Computed values

When K2CuCl5 [Pnma] is calculated with r²SCAN+rVV10, the calculated electronic band gap is 0.38 eV. We ran DFT (r2SCAN) on BaPtGe3 [I4mm] and found that its enthalpy of formation is -0.68 eV per atom. When Ti7Mg16SiO32 [C2, monoclinic] is calculated with r²SCANh, the V/N is 10.5 A^3/atom. When the (100) surface of MgNi2 [Fd-3m] is calculated with r²SCAN+rVV10, the surface formation energy is 2.07 J/m^2.